Relaxed structures from a DFT study of Mn on Ir's site at the 1/2⟨110⟩ 60° dislocation in Ir (Fm-3m)

They can include metastable forms and reference structures, such as a clean host or a free molecule. Learned potentials proposed many of the starting structures, and made any amorphous part.

The defect in the dipole's cell (Ir629Mn, net moment 1.9 μB), relaxed in PBEsol with the first 423 atoms held:
630
Lattice="41.2196 0 -0.6772 1.2199 26.5685 0.7014 0 0 8.1259" pbc="T T T"
Ir 29.19 1.041 -0.292
Ir 24.336 1.26 -0.314
Ir 35.643 3.057 -0.193
Ir 30.854 3.17 -0.224
Ir 26.027 3.374 -0.24
Ir 32.51 5.323 -0.163
Ir 27.737 5.492 -0.171
Ir 22.82 5.698 -0.175
Ir 40.429 3.069 -0.131
Ir 37.247 5.254 -0.142
Ir 34.148 7.5 -0.118
Ir 38.822 7.468 -0.115
Ir 29.502 7.641 -0.119
Ir 24.94 7.872 -0.109
Ir 20.484 8.04 -0.073
Ir 26.536 10.019 -0.053
Ir 16.011 7.983 0.024
Ir 21.998 10.23 -0.01
Ir 28.119 12.183 -0.007
Ir 23.564 12.403 0.025
Ir 17.475 10.246 0.074
Ir 19.005 12.484 0.07
Ir 25.146 14.57 0.064
Ir 15.953 14.682 0.139
Ir 20.551 14.695 0.09
Ir 22.118 16.889 0.12
Ir 12.946 10.178 0.213
Ir 14.444 12.432 0.158
Ir 11.351 14.57 0.23
Ir 23.715 19.074 0.159
Ir 25.382 21.24 0.206
Ir 11.497 7.925 0.259
Ir 9.859 12.287 0.304
Ir 27.056 23.379 0.269
Ir 28.732 25.497 0.338
Ir 23.893 25.694 0.313
Ir 8.376 9.992 0.387
Ir 5.27 12.09 0.448
Ir 6.76 14.384 0.36
Ir 2.274 7.549 0.544
Ir 6.922 7.704 0.468
Ir 3.773 9.811 0.503
Ir 2.463 0.949 0.604
Ir 3.997 3.19 0.607
Ir 0.762 5.301 0.563
Ir 5.506 5.436 0.586
Ir 7.292 1.122 0.678
Ir 8.803 3.365 0.669
Ir 10.305 5.602 0.677
Ir 12.145 1.304 0.775
Ir 17.028 1.386 0.948
Ir 13.699 3.519 0.879
Ir 21.9 1.357 1.022
Ir 18.641 3.585 1.041
Ir 26.766 1.15 1.052
Ir 33.252 3.097 1.143
Ir 28.447 3.265 1.122
Ir 23.597 3.489 1.104
Ir 15.245 5.711 1.092
Ir 38.034 3.048 1.187
Ir 34.88 5.274 1.2
Ir 39.614 5.263 1.228
Ir 30.131 5.398 1.186
Ir 25.317 5.599 1.183
Ir 20.22 5.746 1.175
Ir 36.484 7.469 1.239
Ir 41.159 7.496 1.235
Ir 31.819 7.558 1.235
Ir 27.206 7.746 1.238
Ir 18.258 8.008 1.315
Ir 22.705 7.995 1.259
Ir 28.818 9.905 1.289
Ir 24.265 10.141 1.319
Ir 19.733 10.259 1.379
Ir 25.842 12.299 1.363
Ir 21.284 12.469 1.398
Ir 22.851 14.649 1.43
Ir 6.988 25.452 1.382
Ir 13.752 7.978 1.495
Ir 15.216 10.219 1.49
Ir 16.726 12.467 1.462
Ir 13.652 14.636 1.533
Ir 18.251 14.704 1.465
Ir 24.428 16.827 1.468
Ir 15.171 16.891 1.512
Ir 19.802 16.921 1.481
Ir 12.038 19.034 1.535
Ir 26.037 19 1.513
Ir 16.707 19.131 1.51
Ir 21.382 19.122 1.511
Ir 8.789 21.141 1.481
Ir 13.537 21.285 1.504
Ir 18.272 21.353 1.531
Ir 10.291 23.387 1.456
Ir 15.081 23.522 1.514
Ir 11.82 25.629 1.454
Ir 12.154 12.372 1.579
Ir 9.054 14.484 1.645
Ir 10.546 16.768 1.584
Ir 7.398 18.868 1.626
Ir 23.007 21.306 1.554
Ir 24.653 23.467 1.613
Ir 19.867 23.557 1.579
Ir 16.652 25.742 1.564
Ir 21.483 25.749 1.647
Ir 9.222 7.81 1.74
Ir 10.664 10.097 1.656
Ir 7.565 12.187 1.735
Ir 26.309 25.604 1.682
Ir 6.079 9.893 1.807
Ir 1.602 3.119 1.934
Ir 3.131 5.362 1.928
Ir 4.603 7.618 1.871
Ir 4.875 1.031 1.997
Ir 6.399 3.274 1.99
Ir 7.892 5.521 1.958
Ir 9.719 1.218 2.072
Ir 11.224 3.461 2.081
Ir 14.583 1.353 2.225
Ir 19.468 1.397 2.347
Ir 16.165 3.555 2.34
Ir 12.782 5.647 2.277
Ir 29.19 1.041 2.416
Ir 24.336 1.26 2.395
Ir 21.138 3.581 2.435
Ir 35.643 3.057 2.515
Ir 30.854 3.17 2.485
Ir 26.027 3.374 2.469
Ir 32.51 5.323 2.546
Ir 27.737 5.492 2.538
Ir 17.706 5.741 2.507
Ir 22.82 5.698 2.534
Ir 40.429 3.069 2.577
Ir 37.247 5.254 2.567
Ir 34.148 7.5 2.59
Ir 38.822 7.468 2.594
Ir 29.502 7.641 2.589
Ir 24.94 7.872 2.6
Ir 20.484 8.04 2.636
Ir 16.011 7.983 2.732
Ir 26.536 10.019 2.656
Ir 21.998 10.23 2.698
Ir 28.119 12.183 2.702
Ir 23.564 12.403 2.733
Ir 4.559 25.355 2.693
Ir 17.475 10.246 2.783
Ir 19.005 12.484 2.778
Ir 25.146 14.57 2.772
Ir 15.953 14.682 2.848
Ir 20.551 14.695 2.799
Ir 17.486 16.921 2.847
Ir 22.118 16.889 2.828
Ir 11.166 21.22 2.848
Ir 7.888 23.301 2.78
Ir 12.688 23.464 2.837
Ir 9.407 25.544 2.772
Ir 12.946 10.178 2.922
Ir 14.444 12.432 2.867
Ir 11.351 14.57 2.938
Ir 12.857 16.839 2.896
Ir 9.711 18.96 2.923
Ir 14.371 19.093 2.871
Ir 19.045 19.142 2.863
Ir 23.715 19.074 2.867
Ir 25.382 21.24 2.915
Ir 15.905 21.333 2.87
Ir 20.639 21.343 2.898
Ir 17.475 23.554 2.904
Ir 14.233 25.7 2.857
Ir 11.497 7.925 2.968
Ir 9.859 12.287 3.013
Ir 8.244 16.68 2.993
Ir 27.056 23.379 2.977
Ir 22.258 23.529 2.953
Ir 28.732 25.497 3.046
Ir 23.893 25.694 3.022
Ir 19.07 25.762 2.969
Ir 8.376 9.992 3.096
Ir 6.76 14.384 3.069
Ir 6.922 7.704 3.177
Ir 3.773 9.811 3.212
Ir 5.27 12.09 3.156
Ir 2.463 0.949 3.312
Ir 3.997 3.19 3.316
Ir 0.762 5.301 3.272
Ir 5.506 5.436 3.295
Ir 2.274 7.549 3.253
Ir 7.292 1.122 3.386
Ir 8.803 3.365 3.377
Ir 10.305 5.602 3.386
Ir 12.145 1.304 3.484
Ir 13.699 3.519 3.587
Ir 17.028 1.386 3.657
Ir 21.9 1.357 3.731
Ir 18.641 3.585 3.749
Ir 26.766 1.15 3.761
Ir 28.447 3.265 3.831
Ir 23.597 3.489 3.813
Ir 15.245 5.711 3.801
Ir 38.034 3.048 3.895
Ir 33.252 3.097 3.852
Ir 34.88 5.274 3.908
Ir 39.614 5.263 3.937
Ir 30.131 5.398 3.894
Ir 25.317 5.599 3.892
Ir 20.22 5.746 3.883
Ir 36.484 7.469 3.947
Ir 41.159 7.496 3.944
Ir 31.819 7.558 3.943
Ir 27.206 7.746 3.947
Ir 18.258 8.008 4.023
Ir 22.705 7.995 3.968
Ir 28.818 9.905 3.998
Ir 24.265 10.141 4.028
Ir 19.733 10.259 4.088
Ir 25.842 12.299 4.071
Ir 21.284 12.469 4.106
Ir 22.851 14.649 4.139
Ir 6.988 25.452 4.091
Ir 13.752 7.978 4.203
Ir 15.216 10.219 4.199
Ir 16.726 12.467 4.17
Ir 13.652 14.636 4.241
Ir 18.251 14.704 4.174
Ir 24.428 16.827 4.177
Ir 15.171 16.891 4.221
Ir 19.802 16.921 4.19
Ir 12.038 19.034 4.244
Ir 26.037 19 4.222
Ir 16.707 19.132 4.218
Ir 21.382 19.122 4.219
Ir 8.789 21.141 4.19
Ir 13.537 21.285 4.213
Ir 18.272 21.353 4.239
Ir 10.291 23.387 4.164
Ir 15.081 23.522 4.222
Ir 11.82 25.629 4.163
Ir 12.154 12.372 4.288
Ir 10.546 16.768 4.292
Ir 7.398 18.868 4.335
Ir 23.007 21.306 4.263
Ir 24.653 23.467 4.322
Ir 19.867 23.557 4.287
Ir 16.652 25.742 4.273
Ir 9.222 7.81 4.449
Ir 10.664 10.097 4.365
Ir 7.565 12.187 4.444
Ir 9.054 14.484 4.353
Ir 26.309 25.604 4.39
Ir 21.483 25.749 4.355
Ir 6.079 9.893 4.516
Ir 1.602 3.119 4.642
Ir 3.131 5.362 4.637
Ir 4.603 7.618 4.579
Ir 4.875 1.031 4.705
Ir 6.399 3.274 4.699
Ir 7.892 5.521 4.667
Ir 9.719 1.218 4.78
Ir 11.224 3.461 4.79
Ir 14.583 1.353 4.933
Ir 16.165 3.555 5.048
Ir 12.782 5.647 4.985
Ir 29.19 1.041 5.125
Ir 24.336 1.26 5.103
Ir 19.468 1.397 5.056
Ir 21.138 3.581 5.144
Ir 35.643 3.057 5.224
Ir 30.854 3.17 5.194
Ir 26.027 3.374 5.178
Ir 27.737 5.492 5.246
Ir 17.706 5.741 5.216
Ir 22.82 5.698 5.243
Ir 40.429 3.069 5.286
Ir 32.51 5.323 5.254
Ir 37.247 5.254 5.275
Ir 34.148 7.5 5.299
Ir 38.822 7.468 5.302
Ir 29.502 7.641 5.298
Ir 24.94 7.872 5.308
Ir 20.484 8.04 5.344
Ir 16.011 7.983 5.441
Ir 26.536 10.019 5.365
Ir 21.998 10.23 5.407
Ir 28.119 12.183 5.411
Ir 23.564 12.403 5.442
Ir 4.559 25.355 5.402
Ir 17.475 10.246 5.492
Ir 19.005 12.484 5.487
Ir 25.146 14.57 5.481
Ir 20.551 14.695 5.508
Ir 22.118 16.889 5.537
Ir 7.888 23.301 5.489
Ir 12.688 23.464 5.546
Ir 9.407 25.544 5.481
Ir 12.946 10.178 5.63
Ir 14.444 12.432 5.576
Ir 11.351 14.57 5.647
Ir 15.953 14.682 5.556
Ir 12.857 16.839 5.605
Ir 17.486 16.921 5.556
Ir 9.711 18.96 5.631
Ir 14.371 19.093 5.58
Ir 19.045 19.142 5.572
Ir 23.715 19.074 5.576
Ir 11.166 21.22 5.557
Ir 25.382 21.24 5.623
Ir 15.905 21.333 5.579
Ir 20.639 21.343 5.607
Ir 17.475 23.554 5.613
Ir 14.233 25.7 5.565
Ir 11.497 7.925 5.676
Ir 9.859 12.287 5.722
Ir 8.244 16.68 5.702
Ir 27.056 23.379 5.686
Ir 22.258 23.529 5.662
Ir 23.893 25.694 5.73
Ir 19.07 25.762 5.678
Ir 8.376 9.992 5.804
Ir 6.76 14.384 5.778
Ir 28.732 25.497 5.755
Ir 6.922 7.704 5.885
Ir 3.773 9.811 5.921
Ir 5.27 12.09 5.865
Ir 2.463 0.949 6.021
Ir 3.997 3.19 6.024
Ir 0.762 5.301 5.981
Ir 5.506 5.436 6.003
Ir 2.274 7.549 5.961
Ir 7.292 1.122 6.095
Ir 8.803 3.365 6.086
Ir 10.305 5.602 6.094
Ir 12.145 1.304 6.192
Ir 13.699 3.519 6.296
Ir 17.028 1.386 6.366
Ir 21.9 1.357 6.439
Ir 26.766 1.15 6.47
Ir 28.447 3.265 6.539
Ir 23.597 3.489 6.521
Ir 18.641 3.585 6.458
Ir 15.245 5.711 6.509
Ir 38.034 3.048 6.604
Ir 33.252 3.097 6.561
Ir 34.88 5.274 6.617
Ir 39.614 5.263 6.645
Ir 30.131 5.398 6.603
Ir 25.317 5.599 6.6
Ir 20.22 5.746 6.592
Ir 36.484 7.469 6.656
Ir 41.159 7.496 6.652
Ir 31.819 7.558 6.652
Ir 27.206 7.746 6.655
Ir 18.258 8.008 6.732
Ir 22.705 7.995 6.677
Ir 28.818 9.905 6.707
Ir 24.265 10.141 6.737
Ir 19.733 10.259 6.796
Ir 25.842 12.299 6.78
Ir 21.284 12.469 6.815
Ir 22.851 14.649 6.848
Ir 6.988 25.452 6.799
Ir 13.752 7.978 6.912
Ir 15.216 10.219 6.908
Ir 16.726 12.467 6.879
Ir 18.251 14.704 6.882
Ir 24.428 16.827 6.886
Ir 15.171 16.891 6.929
Ir 19.802 16.921 6.899
Ir 26.037 19 6.931
Ir 16.707 19.132 6.927
Ir 21.382 19.122 6.928
Ir 8.789 21.141 6.899
Ir 13.537 21.285 6.922
Ir 18.272 21.353 6.948
Ir 10.291 23.387 6.873
Ir 15.081 23.522 6.931
Ir 11.82 25.629 6.871
Ir 12.154 12.372 6.997
Ir 13.652 14.636 6.95
Ir 10.546 16.768 7.001
Ir 7.398 18.868 7.043
Ir 12.038 19.034 6.952
Ir 23.007 21.306 6.971
Ir 24.653 23.467 7.03
Ir 19.867 23.557 6.996
Ir 16.652 25.742 6.982
Ir 10.664 10.097 7.074
Ir 9.054 14.484 7.062
Ir 26.309 25.604 7.099
Ir 21.483 25.749 7.064
Ir 9.222 7.81 7.158
Ir 6.079 9.893 7.224
Ir 7.565 12.187 7.153
Ir 3.131 5.362 7.346
Ir 4.603 7.618 7.288
Ir 4.875 1.031 7.414
Ir 1.602 3.119 7.351
Ir 6.399 3.274 7.407
Ir 7.892 5.521 7.376
Ir 9.719 1.218 7.489
Ir 11.224 3.461 7.498
Ir 14.583 1.353 7.642
Ir 12.782 5.647 7.694
Ir 19.468 1.397 7.765
Ir 16.165 3.555 7.757
Ir 21.138 3.581 7.852
Ir 17.706 5.741 7.925
Ir 4.559 25.355 8.11
Ir 7.888 23.301 8.198
Ir 9.407 25.544 8.19
Ir 12.857 16.839 8.313
Ir 17.486 16.921 8.265
Ir 9.711 18.96 8.34
Ir 14.371 19.093 8.289
Ir 19.045 19.142 8.28
Ir 11.166 21.22 8.266
Ir 15.905 21.333 8.287
Ir 20.639 21.343 8.316
Ir 12.688 23.464 8.254
Ir 17.475 23.554 8.321
Ir 14.233 25.7 8.274
Ir 8.244 16.68 8.411
Ir 22.258 23.529 8.371
Ir 19.07 25.762 8.387
Ir 34.021 0.872 -0.261
Ir 38.847 0.854 -0.192
Ir 35.734 9.693 -0.085
Ir 40.366 9.701 -0.111
Ir 31.114 9.812 -0.072
Ir 37.292 11.905 -0.063
Ir 38.822 14.137 -0.054
Ir 40.33 16.386 -0.075
Ir 41.794 18.629 -0.058
Ir 32.694 11.989 -0.032
Ir 34.265 14.152 0.003
Ir 29.711 14.354 0.037
Ir 35.832 16.349 0.029
Ir 31.294 16.514 0.082
Ir 26.729 16.741 0.108
Mn 37.307 18.595 0.095
Ir 32.879 18.656 0.14
Ir 28.345 18.903 0.157
Ir 35.238 20.862 0.216
Ir 30.178 21.049 0.211
Ir 40.235 20.879 0.268
Ir 36.839 23.003 0.34
Ir 31.9 23.159 0.285
Ir 3.661 16.478 0.444
Ir 38.46 25.211 0.426
Ir 33.596 25.279 0.365
Ir 2.17 14.213 0.516
Ir 41.776 23.071 0.459
Ir 0.669 11.954 0.553
Ir 36.431 0.845 1.12
Ir 31.609 0.942 1.075
Ir 33.42 9.738 1.276
Ir 38.05 9.683 1.259
Ir 34.992 11.922 1.31
Ir 39.59 11.914 1.264
Ir 30.401 12.074 1.334
Ir 36.548 14.126 1.334
Ir 41.1 14.165 1.254
Ir 38.07 16.379 1.326
Ir 2.133 25.275 1.275
Ir 31.988 14.242 1.376
Ir 27.432 14.467 1.406
Ir 33.563 16.406 1.414
Ir 39.506 18.621 1.373
Ir 3.98 20.982 1.36
Ir 5.482 23.21 1.392
Ir 29.018 16.634 1.452
Ir 35.124 18.562 1.453
Ir 30.627 18.786 1.504
Ir 37.777 20.835 1.58
Ir 32.634 20.939 1.565
Ir 27.769 21.151 1.564
Ir 29.472 23.274 1.631
Ir 5.948 16.579 1.71
Ir 34.345 23.046 1.656
Ir 39.314 23.039 1.735
Ir 36.028 25.214 1.745
Ir 31.16 25.386 1.703
Ir 4.465 14.288 1.793
Ir 2.832 18.653 1.848
Ir 40.907 25.24 1.841
Ir 0.048 0.884 1.905
Ir 1.461 9.748 1.895
Ir 2.971 12.012 1.86
Ir 1.378 16.414 1.886
Ir 34.021 0.87 2.448
Ir 1.474 20.936 2.414
Ir 38.847 0.853 2.517
Ir 35.734 9.693 2.623
Ir 40.366 9.705 2.599
Ir 31.113 9.81 2.636
Ir 37.291 11.899 2.645
Ir 40.329 16.388 2.634
Ir 41.793 18.631 2.646
Ir 32.692 11.984 2.677
Ir 38.824 14.131 2.655
Ir 34.267 14.157 2.711
Ir 29.711 14.353 2.746
Ir 35.826 16.353 2.736
Ir 3.047 23.111 2.674
Ir 31.293 16.513 2.79
Ir 26.73 16.741 2.816
Ir 37.306 18.571 2.793
Ir 32.876 18.654 2.845
Ir 6.396 21.055 2.812
Ir 28.348 18.904 2.867
Ir 35.216 20.864 2.924
Ir 30.176 21.048 2.92
Ir 40.231 20.88 2.976
Ir 36.83 23.007 3.049
Ir 31.898 23.159 2.993
Ir 5.1 18.756 3.077
Ir 38.461 25.212 3.135
Ir 33.595 25.279 3.073
Ir 2.17 14.214 3.223
Ir 3.661 16.478 3.152
Ir 41.774 23.072 3.167
Ir 0.67 11.955 3.261
Ir 36.431 0.845 3.829
Ir 31.609 0.941 3.783
Ir 33.42 9.737 3.985
Ir 38.051 9.681 3.968
Ir 34.992 11.925 4.018
Ir 39.588 11.921 3.973
Ir 30.401 12.074 4.043
Ir 36.547 14.122 4.043
Ir 41.103 14.166 3.962
Ir 38.083 16.354 4.049
Ir 2.132 25.274 3.984
Ir 31.988 14.242 4.084
Ir 27.432 14.468 4.114
Ir 33.561 16.407 4.124
Ir 39.54 18.622 4.108
Ir 3.977 20.981 4.068
Ir 5.481 23.209 4.101
Ir 29.019 16.635 4.161
Ir 35.094 18.567 4.183
Ir 30.636 18.787 4.215
Ir 37.768 20.848 4.297
Ir 32.639 20.941 4.274
Ir 27.771 21.152 4.273
Ir 29.471 23.274 4.339
Ir 5.948 16.579 4.418
Ir 34.342 23.048 4.366
Ir 39.313 23.038 4.447
Ir 31.159 25.387 4.412
Ir 4.465 14.288 4.502
Ir 36.027 25.212 4.454
Ir 0.048 0.884 4.614
Ir 1.461 9.749 4.604
Ir 2.971 12.012 4.568
Ir 1.379 16.413 4.593
Ir 2.825 18.654 4.559
Ir 40.905 25.239 4.551
Ir 1.47 20.937 5.122
Ir 34.021 0.871 5.157
Ir 38.847 0.853 5.225
Ir 35.734 9.693 5.332
Ir 40.365 9.705 5.306
Ir 31.114 9.81 5.345
Ir 40.334 16.385 5.344
Ir 37.291 11.899 5.354
Ir 32.692 11.984 5.385
Ir 38.825 14.127 5.361
Ir 34.267 14.158 5.422
Ir 41.8 18.629 5.361
Ir 3.047 23.11 5.384
Ir 29.711 14.353 5.454
Ir 35.826 16.356 5.451
Ir 31.293 16.513 5.501
Ir 26.729 16.741 5.525
Ir 37.305 18.572 5.518
Ir 6.396 21.055 5.521
Ir 32.879 18.656 5.563
Ir 28.347 18.903 5.573
Ir 35.207 20.863 5.633
Ir 30.178 21.049 5.628
Ir 40.225 20.874 5.684
Ir 31.899 23.16 5.702
Ir 5.099 18.757 5.783
Ir 36.829 23.006 5.758
Ir 38.459 25.21 5.843
Ir 33.596 25.279 5.782
Ir 2.169 14.213 5.933
Ir 3.66 16.478 5.86
Ir 41.769 23.07 5.875
Ir 0.67 11.955 5.97
Ir 36.431 0.845 6.537
Ir 31.609 0.942 6.492
Ir 33.42 9.738 6.694
Ir 38.05 9.683 6.677
Ir 34.993 11.924 6.725
Ir 39.59 11.913 6.684
Ir 41.1 14.164 6.673
Ir 2.13 25.274 6.692
Ir 30.401 12.075 6.752
Ir 36.548 14.125 6.751
Ir 31.988 14.243 6.792
Ir 27.432 14.468 6.823
Ir 33.563 16.409 6.835
Ir 38.077 16.371 6.765
Ir 3.98 20.982 6.778
Ir 5.482 23.21 6.81
Ir 29.018 16.634 6.869
Ir 35.13 18.565 6.92
Ir 39.506 18.634 6.851
Ir 30.627 18.787 6.925
Ir 37.755 20.815 7.017
Ir 32.637 20.94 6.985
Ir 27.77 21.152 6.981
Ir 29.471 23.274 7.048
Ir 5.948 16.579 7.126
Ir 34.346 23.047 7.076
Ir 31.16 25.386 7.12
Ir 4.465 14.288 7.21
Ir 39.305 23.034 7.156
Ir 36.028 25.214 7.164
Ir 0.046 0.883 7.322
Ir 1.46 9.748 7.312
Ir 2.971 12.013 7.277
Ir 1.379 16.413 7.304
Ir 2.832 18.653 7.27
Ir 40.903 25.237 7.26
Ir 1.47 20.934 7.829
Ir 3.047 23.11 8.091
Ir 6.397 21.055 8.229
Ir 5.102 18.756 8.494
